DFT results

Formula; Symmetry; System; Theory; Remark; Result
magnesium aluminate; R3m, no. 160; -2.4% uniaxial strain along [11-20]; HSE06 hybrid DFT; -; electron effective mass m* 0.43 m_0
Th3P4-type La₃Te₄; -; -; GGA-PBEsol; -; E_form -1.62 eV/atom
Mg₄LaAl₃; P4/mmm, no. 123; -3% biaxial strain in the (100) plane; PET-MAD-S 1.6 (machine-learned potential); -; cell volume per atom 23.0 Å^3/atom
HgGa₄P₄Te; R3m, no. 160; -; MACE-MPA-0 (machine-learned potential); -; E_form -0.31 eV/atom
HNiOCl; Cm, no. 8; spins up-up-down; r2SCAN meta-GGA; -; net spin moment 0.17 μB per atom
Mg₃Al₂S₆; R3, no. 146; -; PET-OMAD-S (machine-learned potential); -; E_form -1.24 eV/atom
MoFe₃; Pm-3m, no. 221; -; GGA-PBEsol; -; "calculated density 9.702 g/cm3; mean distance to the closest neighbouring atom 2.517 Å; a 3.559 Å; average distance from the Mo site to its 12 nearest neighbors 2.517 Å"
CrMoN₂; Cm, no. 8; -; MACE-MPA-0 (machine-learned potential); -; Debye temperature from elastic constants 632.6 K
Ni3AgCu2Al2; R3m; -; MACE-MPA-0 (machine-learned potential); -; frequency of the lowest Γ-point optical mode (negative values denote imaginary frequencies) 75.38 cm⁻¹
Ta3Cr2Mo4; P-3m1; +2.25% uniaxial strain along [1-100]; r²SCAN+SOC; -; average DOS within approximately ±0.2 eV of the Fermi level 0.562 states/eV per atom
Nb₄TaC₄; I4/m, no. 87; -; r2SCAN meta-GGA; -; cell volume per atom 12.3 Å^3/atom
cubic BaTiO3; Pm-3m; -0.8% biaxial strain in the (001) plane; DFT-LDA; doubtful; directionally averaged hole effective mass (harmonic mean) 1.136 m_0
Pb₂SnSSe₂; P-3m1, no. 164; -; CAM-B3LYP; -; computed smallest direct gap 2.604 eV
NbOBrI₂; C2/m, no. 12; -; r2SCAN meta-GGA; -; computed smallest direct gap 0.905 eV
BaSr₄Ca; Amm2, no. 38; -; r2SCAN meta-GGA; -; average DOS within approximately ±0.2 eV of the Fermi level 1.327 states/eV per atom
TiPt2Se3Te3; P31m; -1.2% biaxial strain in the (0001) plane; rev-vdW-DF2; -; "average DOS within approximately ±0.2 eV of the Fermi level 0.187 states/eV per atom; strain energy per atom 1.854 meV/atom; mean in-plane normal stress in the tension-positive convention -0.994 GPa"
TaRe₂Ga; P4/mmm, no. 123; on the lattice of TaMn2Ga; r²SCAN+SOC; -; average DOS within approximately ±0.2 eV of the Fermi level 0.669 states/eV per atom
Mg₃GeO; Pm-3m, no. 221; -; MACE-MPA-0 (machine-learned potential); -; cell volume per atom 15.6 Å^3/atom
niobium diphosphide; C2/m, no. 12; -; vdW-DF; -; cell volume per atom 16.9 Å^3/atom
TiZrTaSe₆; P3m1, no. 156; -; rVV10; -; average DOS within approximately ±0.2 eV of the Fermi level 0.424 states/eV per atom
VFeCoGe; P4mm, no. 99; -; DFT-LDA; -; cell volume per atom 11.3 Å^3/atom
HfTi₃Si₄; Pmmm, no. 47; -3% uniaxial strain along [100]; r2SCAN meta-GGA; -; "a 3.586 Å; lattice constant b 4.356 Å; lattice parameter c 7.708 Å; calculated density 5.993 g/cm3; mean distance to the closest neighbouring atom 2.613 Å; smallest first-neighbour distance of silicon 2.582 Å"
Cd2Pb3S3Se2; R-3m; -; WC; -; E_form -0.53 eV/atom
Mg5Ru4In; P4/mmm; -; r²SCAN+SOC; -; E_form 0.15 eV/atom